## AgAsSe3F6 (No. 12)
r2SCAN+rVV10 results
remark: elastically unstable
elastic constant C11: 56.3 GPa
elastic constant C12: 11.3 GPa
elastic constant C13: 19.9 GPa
elastic constant C22: 44.7 GPa
elastic constant C23: 24.5 GPa
elastic constant C33: 43.2 GPa

## barium calcium silver antimonide Ba2CaAg3Sb4 (No. 115)
r2SCAN+rVV10 results
average partial charge on barium by Bader partitioning: 1.33 e
average partial charge on calcium by Bader partitioning: 1.35 e
average partial charge on silver by Bader partitioning: -0.27 e
average partial charge on antimony by Bader partitioning: -0.80 e

## MnRuIrSn (F-43m)
DFT (r2SCAN) results
mean Bader atomic volume of manganese: 10.2 Å³
mean Bader atomic volume of ruthenium: 16.9 Å³
mean Bader atomic volume of iridium: 19.8 Å³
mean Bader atomic volume of tin: 14.2 Å³

## Cs2LiNiBr6 (P-3m1)
hybrid DFT (HSE06) results
calculated E_g: 0.00 eV

## YPt2Al5 (Immm)
DFT (r2SCAN) results
ρ × λ (worst axis): 17.5 ×10⁻¹⁶ Ω m²

## Sn3Te2Cl2 (C2/m)
r2SCAN+rVV10 shifted to the HSE06 gap results
refractive index at 589 nm at 41° to the c axis: 3.33
refractive index along the b axis at 589 nm: 4.14
589 nm refractive index along an indicatrix axis inclined at 48° to a: 5.32

## intermetallic Ti5MoRu4 (No. 123)
DFT (r2SCAN) results
elastic constant C11: 386 GPa
elastic constant C12: 151 GPa
elastic constant C13: 123 GPa
elastic constant C33: 400 GPa
elastic constant C44: 78.7 GPa
elastic constant C66: 79.0 GPa

## intermetallic Zr2Pd9Zn (No. 123)
DFT (r2SCAN) results
ρ × λ (worst axis): 37.2 ×10⁻¹⁶ Ω m²

## barium silver plutonium sulfide Ba2AgPuS5 (No. 36)
r2SCAN+rVV10 results
intraband plasma frequency: 1.28 eV
rms Fermi velocity ⟨v_F²⟩^(1/2): 1.73 ×10⁵ m/s
figure of merit ρ_0λ: 60.0 ×10⁻¹⁶ Ω m²
smallest principal plasma frequency: 0.37 eV
largest principal value of ω_p: 1.79 eV
electrical resistivity times electron mean free path (ρ·λ) for transport along the best axis: 31.5 ×10⁻¹⁶ Ω m²

## cerium cobalt carbide CeCoC2 (No. 9)
DFT (r2SCAN) results
remark: metallic, and in good metals electrons carry most of the heat
ratio of bulk modulus to shear modulus: 1.83
speed of longitudinal sound waves: 6.00 km/s
transverse sound velocity: 3.37 km/s
mean acoustic wave velocity: 3.75 km/s
Debye characteristic temperature: 478 K
minimum lattice thermal conductivity: 1.3 W/m-K

## C14H14FeO7 (No. 4)
r2SCAN+rVV10 results
mean Bader atomic volume of iron: 9.0 Å³
mean Bader atomic volume of hydrogen: 6.4 Å³
mean Bader atomic volume of carbon: 8.5 Å³
mean Bader atomic volume of oxygen: 17.2 Å³

## lutetium osmium boride LuOsB4 (No. 55)
DFT (r2SCAN) results
mean Bader atomic volume of lutetium: 11.9 Å³
mean Bader atomic volume of osmium: 15.1 Å³
mean Bader atomic volume of boron: 8.1 Å³